PET-OMAD-S (machine-learned potential) gives rhombohedral Ti2In2N (space group R-3m, No. 166) a bulk modulus of 112 GPa.

SOGGA predicts that the (010) facet of orthorhombic Ba5ZnIn2 (space group Pbam, No. 55) (7.1 Å thick layer) (remark: doubtful: it includes the strain energy of another functional's geometry) has a specific surface energy of 0.41 J/m^2.

PBEsol predicts that Y2VAsO8 (space group I-4m2) has a calculated band gap of 3.49 eV.

rVV10 gives monoclinic MnPtSe4 (space group C2/m, No. 12) (remark: not the ground state; without LO-TO splitting) a maximum zone-center phonon frequency (no LO-TO splitting) of 246 1/cm.